DFT results

Task: estimate the one-shot HSE06 on r2SCAN+rVV10 orbitals and geometries result for a free-standing (111) film of 5 cation layers cut from polar orthorhombic (Pca21) HfO2 (polar axis c, with 2 × (OH⁻ added on the positive face and H⁺ added on the negative face) per 45 Å² cell) (remark: not checked against measurements; sensitive to the arrangement of H).
Answer: change in ionisation energy from the bare film (from the bulk band edge, mean of both faces) -1.81 eV

Q: What does one-shot HSE06 on r2SCAN+rVV10 orbitals and geometries give for a substrate-free ZrO₂ film 6 cation layers thick, cut parallel to the (001) plane of the monoclinic P21/c crystal (2 H₂O adsorbed on each surface per 27 Å² cell) (remark: not checked against measurements; sensitive to the arrangement of H)?
A: The change in ionisation energy from the bare film (from the bulk band edge, mean of both faces) is -1.23 eV.

Task: estimate the one-shot HSE06 on r2SCAN+rVV10 orbitals and geometries result for a free-standing (101) film of 4 cation layers cut from polar orthorhombic (Pca21) Hf0.5Zr0.5O2 (polar axis c, Hf and Zr in alternate planes, with 1 × (OH⁻ added on the positive face and H⁺ added on the negative face) per 37 Å² cell) (remark: not checked against measurements; sensitive to the arrangement of H).
Answer: change in ionisation energy from the bare film (from the bulk band edge, mean of both faces) -0.10 eV